| Compound | System | Functional | Remark | Result |
|---|---|---|---|---|
| amorphous InGaZnO4 of low density (4.75 g/cm³) | Zn atom (bonded to 4 O; 3.69 Å from the defect) at interstitial H (charge +1; as a hydroxyl; nearest metals In at 2.6 Å, In at 2.6 Å, Zn at 3.7 Å, Zn at 3.7 Å and Zn at 3.8 Å) | LAK on r²SCAN geometries | such values missed their lab check; a learned potential made the glass | ⁶⁷Zn NQCC (C_Q) 24.0 MHz |
| gaseous Pt(O2CH)2 | name: bis(formato)platinum | B2GP-PLYP-D3(BJ)//ωB97X-D3(BJ) | not checked against measurements | VIE 9.58 eV; adiabatic IE 9.42 eV; vertical electron affinity (VEA) 0.38 eV; electron affinity (adiabatic, anion rearranged) 1.95 eV; VDE of the rearranged anion 3.93 eV |
| unsupported 6-cation-layer (001) slab cleaved from ferroelectric o-ZrO$_2$ (Pca21) | polar direction [001], 1×2 periodicity, OH⁻/H⁺ adsorbed on the positive/negative surface, 1 of each ion per 53 Å² cell | r²SCAN+rVV10 | not checked against measurements; includes the effect of the field from its faces' net charge; rough, as the bare film leaves this phase | total-energy change per pair of compensating surface charges, relative to the bare film, with H$_2$O consumed (negative if favored) -1.370 eV |
| clean ($\bar{1}$11)-oriented monoclinic HfO$_2$ surface | surface Hf atom (bonded to 6 O, and to N of the adsorbate; 1.1 Å below the adsorbate-free surface's top heavy atom) beside intact adsorbed SiMe2(NMe2)2, surface coverage 0.76 nm⁻² | r²SCAN on r²SCAN+rVV10 geometries | at best metastable, as a reacted form is lower | ground-state partial charge on Hf from Bader analysis 2.64 e; Hf Bader charge (core-hole state, incl. hole charge) 2.75 e |
| AlMe3 adsorbed on amorphous SiO2 with 4.1 OH per nm² | coverage 0.69 per nm², reacted: split into AlC2H6 (on O) and CH3 (on Si), 1 Al-C bond opened | r²SCAN+rVV10 | this method missed its lab check; one small patch, and a learned potential made the glass; counts from the monomer, though the vapour can be largely dimers; the surface is metastable, as it has a lower form; other products may be lower | E$_{ads}$ for reactive adsorption from the gas phase (negative if exothermic) -2.37 eV |
| reaction Al(MeCp)(CH3)* → Al(MeCp)* + CH3* on Al/Sc-terminated Al3Sc(111) | - | rev-vdW-DF2 | - | Al–C distance in the transition state, breaking bond 2.43 angstrom; ν‡ (magnitude of the imaginary frequency, fixed slab) 154 cm^-1; net QTAIM charge on the adsorbate in the transition state -0.78 e; change in forward activation energy on including zero-point energy -0.01 eV |
| gas-phase ion-pair formation e⁻ + BMe(OtBu) → BMe⁺ + OtBu⁻ + e⁻ | - | r²SCAN-D4//ωB97X-D3(BJ) | not checked against measurements | thermodynamic energy threshold E$_{thr}$ at 0 K 11.60 eV |
| Re-for-Mo substitution in a freestanding 2H-phase MoTe$_2$ monolayer | - | r²SCAN+rVV10 | not checked against measurements | E$_{form}$ (neutral, hcp Re and bcc Mo references) 1.50 eV |